PBE+D3(BJ) predicts that neutral V_Ga (site 1 of 2) in Ga2Al2BP5 (Cm, monoclinic) (30-atom cell, from the pure elements) (remark: doubtful: it includes the strain energy of another functional's geometry) has a formation energy E_f of 4.07 eV.
PBEsol predicts that neutral C_i in fluorite-type Al2Cu (Fm-3m, cubic) (24-atom cell, Al-rich) has a formation energy E_f of 2.92 eV.
PET-OMat-S (machine-learned potential) predicts that neutral V_Ge (next to 4 Si) in Ge2Si (Pmn21, orthorhombic) (24-atom cell, Ge-rich) has a formation energy E_f of 2.62 eV.
PET-OMAD-S (machine-learned potential) gives neutral V_W in TaWMo (I4mm, tetragonal) (27-atom cell, from the pure elements) a formation energy E_f of 3.67 eV.
PBE+D3 gives neutral Zn_Te in Zn3SSeTe (P3m1, trigonal) (24-atom cell, from the pure elements) (remark: doubtful: it includes the strain energy of another functional's geometry) a formation energy E_f of 2.91 eV.
r2SCAN predicts that neutral B_i in RhPt (P4/mmm, tetragonal) (32-atom cell, Rh-rich) (remark: doubtful: it includes the strain energy of another functional's geometry) has a formation energy E_f of -0.64 eV.
PET-OMat-S (machine-learned potential) gives neutral V_As (next to 3 Al and 1 In) in InAl2As3 (P3m1, trigonal) (54-atom cell, from the pure elements) a formation energy E_f of 3.27 eV.
MACE-MPA-0+D3(BJ) (machine-learned potential) gives a neutral Y vacancy in Y2InN3 (Immm) (30-atom cell, from the pure elements) a formation energy E_f of 7.16 eV.
PBE predicts that neutral V_W (site 2 of 3) in ordered W0.75Mo0.25Te2 (Pmm2, orthorhombic) (24-atom cell, from the pure elements) (remark: doubtful: it includes the strain energy of another functional's geometry) has a formation energy E_f of 2.12 eV.
PET-OMat-S (machine-learned potential) predicts that a neutral Sb vacancy in InAlNSb (P3m1) (36-atom cell, from the pure elements) has a formation energy E_f of 0.48 eV.
PBEsol predicts that neutral Sn_Si (next to 4 Sn) in ordered Sn0.3Ge0.4Si0.3 (R3m, rhombohedral) (30-atom cell, from the pure elements) has a formation energy E_f of 0.11 eV.
r2SCAN gives neutral Al_i in Al4GeO8 (C2/m, monoclinic) (26-atom cell, from the pure elements) (remark: doubtful) a formation energy E_f of 1.45 eV.